Computed values

[DFT-r2SCAN] hexagonal Sr4Nb2O9 (P6_3/m), excess electron self-trapped as a small polaron: self-trapping energy EST = 0.85 eV, trap level below the conduction band edge = 2.04 eV, strain energy of the distorted lattice = 1.19 eV
[DFT-r2SCAN] monoclinic V3Se4 (20-1) (C2/m), Se-terminated, with VSe beneath: vacuum work function = 4.95 eV
[r2SCAN+rVV10] Al2Si2O5(OH)4 (Cc), (010) surface, ending in SiO (out of AlSiO2H) over O, O, H, AlOH (out of AlSiO2H) and SiO2: E_surf = 1.19 J/m²; vs experiment: Al2Si2O5(OH)4 (kaolinite, P1): surface energy 0.25 J/m² (basal face, in dry atmosphere)
[DFT-HSE06] tetragonal RbGdTe4 (101) (P4/nbm), Te-terminated, with Te beneath, from the bulk band edges: E_vac − E_CBM = 3.54 eV
[DFT-HSE06] CuPt-ordered InAs0.5P0.5 (R3m), O_As center: (0/1+) thermodynamic transition level above the valence band edge = 0.83 eV, donor ionization energy (0/1+) = 0.00 eV
[r2SCAN with HSE06 band edges] Bi2O3 (P21/c), Mg on Bi's site, site 4e at 0.07 0.13 0.16, in the growth that favours it most (remark: further charges may be stable): formation energy ΔEf with the Fermi level at the center of the bandgap = 0.82 eV
[r2SCAN with HSE06 band edges] scheelite YNbO4, Cl_O center: unpaired-spin count for q = +1 = 0.00, unpaired-spin count for q = 0 = 1, unpaired-spin count for q = -1 = 0.00
[r2SCAN with HSE06 band edges] cubic ordered Ga0.25Al0.75N (P-43m), Fe_Ga center: unpaired-spin count for q = +2 = 3, unpaired-spin count for q = +1 = 4, unpaired-spin count for q = 0 = 5, unpaired-spin count for q = -1 = 4
[DD-RSH-CAM] cubic Y2MgSe4 (Fd-3m), Y_Mg center: (0/1+) thermodynamic transition level above the valence band edge = 2.63 eV, donor ionization energy (0/1+) = 0.04 eV
[r2SCAN+rVV10] monoclinic AgInSeS (110) (Cc), Se-terminated, with In beneath, from the bulk band edges: ionisation energy = 5.72 eV
[DFT-r2SCAN] monoclinic Tb4Fe3B6 (110) (C2/m), terminated by a half layer of B, with Tb, Tb, 2 B and Fe beneath: E_surf = 1.94 J/m²
[r2SCAN with HSE06 band edges] MgTi2O2(PO4)2 (P21/c), Li on Mg's site, in the growth that favours it most (remark: further charges may be stable): formation energy ΔEf with the Fermi level at the center of the bandgap = 0.59 eV
[r2SCAN+rVV10 with HSE06 band edges] Sr3GeO (Pnma), B on Ge's site: unpaired-spin count for q = 0 = 1, unpaired-spin count for q = -1 = 0.00
[DFT-r2SCAN] monoclinic LaNiGa (100) (P2_1/c), La-terminated, with Ga beneath: E_surf = 0.97 J/m²
[r2SCAN+rVV10 with HSE06 band edges] monoclinic K2AgAs3Se6 (P2_1/c), Va_Se center, site 4e at 0.09 0.22 0.06 (remark: further charges may be stable): ZPL (e⁻ capture at q = +1) = 1.45 eV, lattice relaxation energy for electron capture by the +1 charge state = 0.51 eV, average phonon energy for electron capture in charge state +1 = 12 meV, lower bound on the HR factor for electron capture at charge +1 = 41.8, configuration-coordinate crossing-point barrier for electron capture by the +1 charge state = 0.44 eV, emission peak energy for radiative electron capture in charge state +1 = 0.94 eV
[r2SCAN+rVV10 with HSE06 band edges] monoclinic GeSiS3 (P2_1/c), Ge_Si center: (2−/0) thermodynamic transition level above the valence band edge = 1.99 eV, (2−/0) thermodynamic transition level below the conduction band edge = 0.90 eV